{"compound": "bare NiAl (110) substrate", "system": "surface Ni atom (bonded to 6 Al and 4 Ni, and to P of the adsorbate; level with the adsorbate-free surface's top heavy atom) beside intact adsorbed PH3, areal coverage of 1.08 per square nanometer", "method": "RPBE ΔSCF on r2SCAN+rVV10 geometries", "remark": "its lab check passed, but had no case like this", "Ni 2p3/2 binding energy (referenced to the Fermi level, calibrated to one measured line) [eV]": 853.20, "ΔBE(Ni 2p3/2) vs. the substrate peak [eV]": 0.33}
{"compound": "pristine NiSi(010) in the Pnma setting with b as the smallest lattice parameter", "system": "surface Ni atom (bonded to 4 Si, and to C and Ga of the adsorbate; 0.4 Å above the adsorbate-free surface's top heavy atom) beside intact adsorbed GaEt3, areal coverage of 0.89 per square nanometer", "method": "RPBE ΔSCF on r2SCAN+rVV10 geometries", "remark": "its lab check passed, but had no case like this; the thin slab distorts; the surface is metastable, as it has a lower form; partly dissociated, with a bond stretched by over 18%; its calibration, in a metal, may not carry over; at best metastable, as a reacted form is lower", "Ni 2p3/2 binding energy (referenced to the Fermi level, calibrated to one measured line) [eV]": 853.16}